At the G₀W₀@r²SCAN level, monoclinic KSeH [P2₁/m, No. 11] shows a theoretical minimum direct gap minus fundamental gap from G0W0, excluding exciton binding of 0.00 eV.
According to G₀W₀@r²SCAN, rhombohedral Ca₂PCl [R3̄m, No. 166] has a theoretical minimum direct gap minus fundamental gap from G0W0, excluding exciton binding of 0.05 eV.
At the G₀W₀@r²SCAN level, CsRbH2 [R-3m] shows a theoretical minimum direct gap minus fundamental gap from G0W0, excluding exciton binding of 0.04 eV.
According to G₀W₀@r²SCAN, trigonal NaMg₂PCl₂ [P3̄m1, No. 164] has a theoretical minimum direct gap minus fundamental gap from G0W0, excluding exciton binding of 0.21 eV.
According to G₀W₀@r²SCAN, orthorhombic Ca₂WPN₅ [Ima2, No. 46] has a theoretical minimum direct gap minus fundamental gap from G0W0, excluding exciton binding of 0.04 eV.
At the G₀W₀@r²SCAN level, tetragonal CaYAlO₄ [I4mm, No. 107] shows a theoretical minimum direct gap minus fundamental gap from G0W0, excluding exciton binding of 0.62 eV.
At the G₀W₀@r²SCAN level, trigonal Rb₂Ac₂SeS₃ [P3m1, No. 156] shows a theoretical minimum direct gap minus fundamental gap from G0W0, excluding exciton binding of 0.20 eV.
At the G₀W₀@r²SCAN level, monoclinic K₂HfCl₆ [P2₁/c, No. 14] shows a theoretical minimum direct gap minus fundamental gap from G0W0, excluding exciton binding of 0.00 eV.
According to G₀W₀@r²SCAN, monoclinic LiAlSeBr₂ [Cc, No. 9] has a theoretical minimum direct gap minus fundamental gap from G0W0, excluding exciton binding of 0.00 eV.
At the G₀W₀@r²SCAN level, Na2SrSe2 [P-3m1] shows a theoretical minimum direct gap minus fundamental gap from G0W0, excluding exciton binding of 0.00 eV.
At the G₀W₀@r²SCAN level, rhombohedral Rb₄SnCl₆ [R3̄c, No. 167] shows a theoretical minimum direct gap minus fundamental gap from G0W0, excluding exciton binding of 0.10 eV.
At the G₀W₀@r²SCAN level, Li3Ga2AlO6 [C2/m] shows a theoretical minimum direct gap minus fundamental gap from G0W0, excluding exciton binding of 0.32 eV.
At the G₀W₀@r²SCAN level, orthorhombic LiMg₂AlF₈ [Cmm2, No. 35] shows a theoretical minimum direct gap minus fundamental gap from G0W0, excluding exciton binding of 0.00 eV.
At the G₀W₀@r²SCAN level, β-ZrNCl shows a theoretical minimum direct gap minus fundamental gap from G0W0, excluding exciton binding of 0.33 eV.
According to G₀W₀@r²SCAN, rhombohedral Li₂BeH₄ [R3̄, No. 148] has a theoretical minimum direct gap minus fundamental gap from G0W0, excluding exciton binding of 0.08 eV.
According to G₀W₀@r²SCAN, LiAl2NbO6 [R3] has a theoretical minimum direct gap minus fundamental gap from G0W0, excluding exciton binding of 0.06 eV.
At the G₀W₀@r²SCAN level, (H3O)K3(HSO4)4 [P1] shows a theoretical minimum direct gap minus fundamental gap from G0W0, excluding exciton binding of 0.00 eV.
According to G₀W₀@r²SCAN, cubic Cs₂CaSnCl₆ [Fm3̄m, No. 225] has a theoretical minimum direct gap minus fundamental gap from G0W0, excluding exciton binding of 0.00 eV.
At the G₀W₀@r²SCAN level, MgZr2N2Cl4 [P-3m1] shows a theoretical minimum direct gap minus fundamental gap from G0W0, excluding exciton binding of 0.24 eV.
According to G₀W₀@r²SCAN, CaTi2N2Cl4 [C2/m] has a theoretical minimum direct gap minus fundamental gap from G0W0, excluding exciton binding of 0.13 eV.
At the G₀W₀@r²SCAN level, orthorhombic CaSO₄ [Cmce, No. 64] shows a theoretical minimum direct gap minus fundamental gap from G0W0, excluding exciton binding of 0.30 eV.
According to G₀W₀@r²SCAN, I6BrCl [P1] has a theoretical minimum direct gap minus fundamental gap from G0W0, excluding exciton binding of 0.06 eV.
At the G₀W₀@r²SCAN level, cubic PbCO₃ [P2₁3, No. 198] shows a theoretical minimum direct gap minus fundamental gap from G0W0, excluding exciton binding of 0.12 eV.
At the G₀W₀@r²SCAN level, cubic KLi₂P [Fm3̄m, No. 225] shows a theoretical minimum direct gap minus fundamental gap from G0W0, excluding exciton binding of 0.12 eV.
At the G₀W₀@r²SCAN level, monoclinic Ca₂ZrSi₄O₁₂ [P2₁/m, No. 11] shows a theoretical minimum direct gap minus fundamental gap from G0W0, excluding exciton binding of 0.19 eV.
At the G₀W₀@r²SCAN level, cubic perovskite RbCaH₃ shows a theoretical minimum direct gap minus fundamental gap from G0W0, excluding exciton binding of 0.01 eV.
According to G₀W₀@r²SCAN, layered LiCoO₂ has a theoretical minimum direct gap minus fundamental gap from G0W0, excluding exciton binding of 0.05 eV.
At the G₀W₀@r²SCAN level, monoclinic Ca₂GeSiN₄ [Pc, No. 7] shows a theoretical minimum direct gap minus fundamental gap from G0W0, excluding exciton binding of 0.00 eV.
At the G₀W₀@r²SCAN level, rhombohedral NaGeCl₃ [R3̄, No. 148] shows a theoretical minimum direct gap minus fundamental gap from G0W0, excluding exciton binding of 0.00 eV.
At the G₀W₀@r²SCAN level, orthorhombic Li₃NbO₄ [Pmn2₁, No. 31] shows a theoretical minimum direct gap minus fundamental gap from G0W0, excluding exciton binding of 0.22 eV.
At the G₀W₀@r²SCAN level, trigonal Pb₃Mg₃(TeO₆)(PO₄)₂ [P321, No. 150] shows a theoretical minimum direct gap minus fundamental gap from G0W0, excluding exciton binding of 0.20 eV.
At the G₀W₀@r²SCAN level, low-temperature LiGaSi₂O₆ clinopyroxene shows a theoretical minimum direct gap minus fundamental gap from G0W0, excluding exciton binding of 0.02 eV.